First-principles data

According to r2SCAN meta-GGA, orthorhombic RuSb (Pnma) has a position of the lowest plasmon resonance of 20.64 eV and a width of the hyperbolic region of 0.00 eV.